Calculated properties

Zr2Ti2Se7S (Cm); r²SCAN+D3(BJ); highest zone-center phonon frequency of the computed cell 320.9 cm⁻¹
Ag3ScCl6 (R-3); r2SCAN meta-GGA; highest zone-center phonon frequency of the computed cell 287.1 cm⁻¹